First-principles data

Compound & Symmetry & Case & Method & Remark & Result \\
\hline
tetragonal ytterbium nickel borocarbide & #139 & (1 0 0) face, 6.9 Å thick film & GGA-PBEsol & - & density of electronic states g(E) within roughly 0.2 eV on either side of the Fermi level 0.805 states/eV per atom \\
tetragonal CsF$_2$ & #139 & (0 0 1) face, 7.1 Å thick film & r²SCAN & - & density of electronic states g(E) within roughly 0.2 eV on either side of the Fermi level 1.871 states/eV per atom \\
orthorhombic LaNi$_2$GeN & #63 & (1 0 0) face, 3.7 Å thick film & SG4 & - & density of electronic states g(E) within roughly 0.2 eV on either side of the Fermi level 0.591 states/eV per atom \\
monoclinic MgGa$_5$ & #12 & (1 1 0) face, 11.0 Å thick film & r²SCAN & doubtful & density of electronic states g(E) within roughly 0.2 eV on either side of the Fermi level 0.336 states/eV per atom \\
orthorhombic TaPd$_3$ & #59 & (1 0 0) face, 4.5 Å thick film & r²SCAN+SOC & - & density of electronic states g(E) within roughly 0.2 eV on either side of the Fermi level 0.699 states/eV per atom \\
Fe7GaAl4 & P-3m1 & (10-10) surface, 3.5 Å film & PBEsol+SOC & - & density of electronic states g(E) within roughly 0.2 eV on either side of the Fermi level 0.844 states/eV per atom; maximum atom-resolved spin moment 2.457 Bohr magnetons; maximum absolute site-resolved orbital moment m$_{orb}$ 0.066 Bohr magnetons \\
tetragonal TiNb$_2$Ru$_3$ & #123 & (1 1 0) face, 8.6 Å thick film & r²SCAN+SOC & - & density of electronic states g(E) within roughly 0.2 eV on either side of the Fermi level 0.742 states/eV per atom \\
Hf5Mn4Ga & P4/mmm & (110) surface, 6.7 Å film & BLYP & - & density of electronic states g(E) within roughly 0.2 eV on either side of the Fermi level 1.196 states/eV per atom; spin polarisation near the Fermi level -50.63 %; maximum atom-resolved spin moment 2.646 Bohr magnetons \\
PtCuAl & - & (110) surface slab, t ≈ 8 Å, outermost Cu atoms replaced with Co & HSE & - & density of electronic states g(E) within roughly 0.2 eV on either side of the Fermi level 0.210 states/eV per atom; spin polarisation near the Fermi level 10.20 %; maximum atom-resolved spin moment 2.287 Bohr magnetons \\
hexagonal MnCo$_3$ & #187 & (11$\bar{2}$0) face, 4.9 Å thick film & r²SCAN & - & density of electronic states g(E) within roughly 0.2 eV on either side of the Fermi level 0.663 states/eV per atom; spin polarisation near the Fermi level -50.96 %; maximum atom-resolved spin moment 4.116 Bohr magnetons \\
rhombohedral BaPdAgZn & #160 & - & r²SCAN & - & density of electronic states g(E) within roughly 0.2 eV on either side of the Fermi level 0.375 states/eV per atom; avg. Fermi velocity v$_F$ 5.970 10⁵ m/s \\
trigonal Fe$_7$Ni$_2$ & #164 & - & GGA-PBEsol & - & density of electronic states g(E) within roughly 0.2 eV on either side of the Fermi level 1.170 states/eV per atom; spin polarisation near the Fermi level -62.32 %; shear modulus (VRH average) 80.52 GPa; modulus of elasticity (Hill average) 213.0 GPa; elastic stiffness constant C$_{11}$ 345.4 GPa; elastic stiffness constant C$_{12}$ 145.5 GPa \\